DFT results

interstitial O near the SiO<sub>2</sub> interfaces with the +c and −c polar faces of 4H-SiC (interface model 3) (5.6 Å inside 4H-SiC at interface 1 with SiO<sub>2</sub> (Si face, (0001)), bonds to 1 C plus 2 Si in the +2 charge state and to 4 Si in the -2 charge state) was studied in TASK (remark: one site in one model; shallow levels aren't counted; its depth differs with its charge), where its most stable defect charge state at the valence-band edge of 4H-SiC equals 1 e and its equilibrium charge state at E<sub>F</sub> = E<sub>C</sub> in 4H-SiC equals -2 e.